DFT results

PET-OMat-S (machine-learned potential) run on In3GaSeS3, sheet finished: heat of formation = -0.5 eV/atom
PBE run on NiCoSi4(11-20) slab [R-3m, No. 166], 7.5 Å film finished: DOS within ~0.2 eV of E_F = 0.386 states/eV per atom
PBEsol run on Al4P2AsSb(11-20) slab [R3m, No. 160], 6.0 Å film finished: surface energy = 0.8 J/m²
WC run on Cs2SiF6 [Fm-3m, No. 225], neutral Cu interstitial (Cu_i), 36-atom cell finished: total spin magnetic moment of the cell = 1 μB, maximum local spin moment = 0.259 μB
HSE06@PBE run on Ge3SSeTe [P3m1, No. 156], neutral Se-site vacancy (VSe), 24-atom cell finished: computed widest DOS gap near the Fermi level E_F = 0.682 eV, computed energy gap between occupied and unoccupied states = 0.682 eV
PBE run on C54-TiSi2(001) slab, 8.6 Å film finished: DOS within ~0.2 eV of E_F = 0.813 states/eV per atom
r²SCAN run on BaSr2Ti3O9 [P-3m1], neutral Sr vacancy, 30-atom cell, from the pure elements finished: formation energy = 9.8 eV
LDA run on SnGe [P63/mmc] finished: heat of formation = 0.2 eV/atom
PBE run on NbVS4 [P-6m2, No. 187] finished: DOS within ~0.4 eV of E_F = 0.539 states/eV per atom, electron spin polarization in an energy window around E_F = -11.95 %, maximum local spin moment = 1.179 μB
PBEsol run on NbSi3C4 [P3m1], (11-20) surface, 7.8 Å film finished: vacuum work function = 4.3 eV
PBEsol run on AlNi, (11-20)-oriented film, about 8 Å thick ({110} on the underlying cubic axes), with Ga for the outermost Al finished: vacuum work function = 4.3 eV
HSE06@PBE run on 3R-MoS2 [R3m], sheet, 2 layers (remark: doubtful) finished: E_vac − E_CBM = 3.8 eV; vs expt.: MoS2 (P63/mmc): electron affinity 4 eV
PET-MAD-S 1.6 (machine-learned potential) run on SnSiGe2 [R3m] finished: volume = 25 Å^3/atom
PBEsol run on InSb-I, As substitutional on Sb (AsSb), 1 in 16 (remark: doubtful) finished: substitution energy E_sub = -0.1 eV
AM05 run on CoMnVSc [P4mm, No. 99] (remark: doubtful: it includes the strain energy of another functional's geometry) finished: heat of formation = -0.2 eV/atom
r²SCAN run on Ge3Si7 [Imm2] finished: isotropic shear modulus μ (Hill approximation) = 65.39 GPa, isotropic Young's modulus in the Voigt–Reuss–Hill (VRH) scheme = 157.8 GPa